At the LDA level, monoclinic Mg4HgPbSe4Te2 (Cm) (remark: doubtful: it includes the strain energy of another functional's geometry) shows a formation energy referenced to the Cmc21 phases of Mg2PbSe2Te and Mg2HgSe2Te of 15.39 meV/atom.